Computed values

We ran PBE+D3(BJ) on InGaS2 in P-6m2 and found that its unit cell dimension a is 3.736 angstrom, its lattice parameter c is 15.79 angstrom, its calculated density is 4.328 g/cm³ and its mean nearest-neighbor separation is 2.444 angstrom.
We ran DFT-PBE on ordered Mg0.25Cd0.25Zn0.5O in Cm (-1% biaxial strain in the (001) plane) and found that its unit cell dimension a is 12.14 angstrom, its cell length b is 3.338 angstrom, its lattice parameter c is 5.872 angstrom, its calculated density is 5.192 g/cm³, its mean nearest-neighbor separation is 2.014 angstrom and its minimum first-shell distance around Cd is 2.169 angstrom.
We ran DFT-PBE on CoWP in Pnma (at 3 GPa) and found that its unit cell dimension a is 5.771 angstrom, its cell length b is 3.742 angstrom, its lattice parameter c is 6.733 angstrom, its calculated density is 12.50 g/cm³, its mean nearest-neighbor separation is 2.251 angstrom and its minimum first-shell distance around W is 2.379 angstrom.
When Ga3In3As4Sb2 in P3m1 is calculated with DFT-PBEsol, the unit cell dimension a is 4.259 angstrom, the lattice parameter c is 20.95 angstrom, the calculated density is 5.535 g/cm³ and the mean nearest-neighbor separation is 2.575 angstrom.
When VTi2WSi4 in Pmm2 (-0.75% biaxial strain in the (001) plane) is calculated with DFT-PBE, the unit cell dimension a is 3.100 angstrom, the cell length b is 7.830 angstrom, the lattice parameter c is 4.742 angstrom, the calculated density is 6.389 g/cm³, the mean nearest-neighbor separation is 2.559 angstrom and the minimum first-shell distance around Si is 2.518 angstrom.
We ran DFT-PBEsol on an ultrathin sheet of ordered Sn0.5Ge0.5Se and found that its unit cell dimension a is 4.075 angstrom, its cell length b is 4.244 angstrom, its mean nearest-neighbor separation is 2.601 angstrom and its thickness excluding van der Waals radii is 2.675 angstrom.
We ran DFT-PBE on ordered PbZr0.5Hf0.5O3 in P4/mmm (at 9 GPa) and found that its unit cell dimension a is 4.101 angstrom, its lattice parameter c is 8.204 angstrom, its calculated density is 9.391 g/cm³, its mean nearest-neighbor separation is 2.216 angstrom and its average Hf-site bond length (6 nearest neighbors) is 2.046 angstrom.
We ran DFT-PBE on Ho3CoGa3 in Pnma and found that its unit cell dimension a is 12.80 angstrom, its cell length b is 4.433 angstrom and its lattice parameter c is 10.24 angstrom.
We ran rev-vdW-DF2 on Ge2SbGaTe5 in P3m1 (+1.2% uniaxial strain along [0001]) and found that its unit cell dimension a is 4.181 angstrom, its lattice parameter c is 16.97 angstrom, its calculated density is 6.299 g/cm³, its mean nearest-neighbor separation is 2.927 angstrom, its minimum first-shell distance around Sb is 3.002 angstrom and its distance from antimony to the furthest atom in its first coordination sphere is 3.185 angstrom.
We ran DFT-PBEsol on CrCS in Pmn21 (-0.5% uniaxial strain along [001]) and found that its unit cell dimension a is 2.891 angstrom, its cell length b is 5.237 angstrom, its lattice parameter c is 4.251 angstrom, its calculated density is 4.956 g/cm³, its mean nearest-neighbor separation is 1.798 angstrom and its minimum first-shell distance around S is 1.714 angstrom.
We ran DFT (LDA) on ordered KTa0.5Nb0.5O3 in R3m (-1.5% biaxial strain in the (0001) plane) and found that its unit cell dimension a is 5.497 angstrom, its lattice parameter c is 13.85 angstrom and its calculated density is 6.160 g/cm³.
When Ga4Ni in I4/mmm is calculated with DFT-PBEsol, the unit cell dimension a is 3.882 angstrom, the lattice parameter c is 10.93 angstrom, the calculated density is 6.809 g/cm³ and the mean nearest-neighbor separation is 2.416 angstrom.
We ran DFT-PBE on Fe2Co2N in P4/mmm (at 10 GPa) and found that its unit cell dimension a is 3.720 angstrom, its lattice parameter c is 3.644 angstrom, its calculated density is 8.019 g/cm³, its mean nearest-neighbor separation is 1.994 angstrom, its minimum first-shell distance around N is 1.822 angstrom and its distance from nitrogen to the furthest atom in its first coordination sphere is 1.860 angstrom.
When HfPtS4 in P2/m (-1.2% biaxial strain in the (100) plane) is calculated with rev-vdW-DF2, the unit cell dimension a is 5.801 angstrom, the cell length b is 3.564 angstrom, the lattice parameter c is 5.840 angstrom, the calculated density is 6.906 g/cm³, the mean nearest-neighbor separation is 2.448 angstrom and the minimum first-shell distance around Pt is 2.421 angstrom.
When NiPtGeSi in Pmn21 is calculated with DFT-PBEsol, the unit cell dimension a is 3.495 angstrom, the cell length b is 5.514 angstrom, the lattice parameter c is 5.848 angstrom, the calculated density is 10.45 g/cm³, the mean nearest-neighbor separation is 2.399 angstrom and the minimum first-shell distance around Ge is 2.427 angstrom.
When SnZrBa2O6 in P4/mmm is calculated with DFT-PBE, the unit cell dimension a is 4.213 angstrom, the lattice parameter c is 8.356 angstrom, the calculated density is 6.500 g/cm³, the mean nearest-neighbor separation is 2.264 angstrom, the minimum first-shell distance around Sn is 2.071 angstrom and the distance from tin to the furthest atom in its first coordination sphere is 2.107 angstrom.